Calculated properties

PBEsol+DMFT predicts that Au substituting for Pd in PtPd2In (space group P4/mmm) (25% Au) has a max. long-lived d moment (PM state) of 0.033 μ_B and a maximum short-time (τ = 0) d-shell moment of 0.703 μ_B.

HSE predicts that the (100) surface of HgTl4S2 (space group P-1) (3.9 Å film) has an ionization potential of 4.76 eV.

r²SCAN gives Mg6Ag5Sn (space group Immm) a mean density of states in a window of roughly ±0.4 eV centred on E$_F$ of 0.251 states/eV per atom.

GGA-PBEsol predicts that Sr$_2$YSbO$_6$ (11-20) (space group R-3) (8.8 Å thick film) has an ionization potential of 5.73 eV.

LDA predicts that BaAgGaGe$_2$ (1 0 0) (space group I-4m2) (6.9 Å thick film) has a mean density of states in a window of roughly ±0.2 eV centred on E$_F$ of 0.401 states/eV per atom.

LDA predicts that 1T-VS2 (space group P-3m1) has a mean density of states in a window of roughly ±0.4 eV centred on E$_F$ of 0.696 states/eV per atom, a degree of spin polarisation around E$_F$ of 1.75 % and a maximum site-projected spin moment of 0.169 μ_B.

MS1 predicts that the Pb$_{Ga}$ defect in Hf$_2$TiGa$_2$ (space group P4/mbm) (1/12 substitution) (remark: doubtful: it includes the strain energy of another functional's geometry) has a substitution energy of 1.28 eV.

r²SCAN gives Ta3Nb3Co4Cu2 (space group I4/mmm) a formation energy per atom of 0.06 eV/atom.